First-principles data

ZrV5 (Cmmm) was studied in PET-OMat-S (machine-learned potential), where its shear modulus (Hill average) equals 22.06 GPa, its Young's modulus (Hill average) equals 62.81 GPa, its Poisson's ratio (Hill average) equals 0.424, its longitudinal speed of sound in a polycrystal equals 5.117 km/s, its transverse speed of sound in a polycrystal equals 1.861 km/s and its elastic Debye temperature equals 254.9 K. Within PBEsol, KBiSSe (R3m) is found to have a shear modulus (Hill average) of 22.36 GPa, a Young's modulus (Hill average) of 56.22 GPa, an elastic constant C11 of 74.19 GPa, an elastic constant C12 of 21.10 GPa and an elastic constant C13 of 24.74 GPa.